Task: estimate the DFT (PBEsol) result for the K2OsBr6 (001) surface (space group C2/m) (17.8 Å slab).
Answer: surface energy σ 0.08 J m⁻²

Task: estimate the MACE-MPA-0 (machine-learned potential) result for the (110) surface of Ti2WRu (space group P4/mmm) (10.9 Å film).
Answer: surface energy σ 2.44 J m⁻²

Q: What does r2SCAN meta-GGA give for the NaRaIrH6 (110) surface (space group F-43m) (5.6 Å slab)?
A: The surface energy σ is 0.36 J m⁻².

Q: What does r²SCAN+D3(BJ)-ATM give for the BaTiO3 (001) surface (space group C2/m) (12.1 Å slab)?
A: The surface energy σ is 0.84 J m⁻².